DFT results

* rock-salt lithium hydride(001) slab, 16.1 Å thin film: revPBE (remark: doubtful: it includes the strain energy of another functional's geometry) surface energy per unit area 0.23 J/m2
* HfSi$_2$N$_4$ in I-42d, #122: DFT (LDA) (remark: doubtful: it includes the strain energy of another functional's geometry) E$_{form}$ -1.45 eV/atom
* In4AlP5 in I-4: DFT-PBE compression modulus 63 GPa
* half-Heusler titanium nickel tin(110) slab, 10.4 Å thin film: DFT-PBEsol surface energy per unit area 2.09 J/m2